Computed values

We ran RPBE//rev-vdW-DF2 on PH/Ir(111) (remark: the same calculation in rev-vdW-DF2 missed its lab check) and found that its formation energy (against PH3(g) and H2(g)) is -1.76 eV.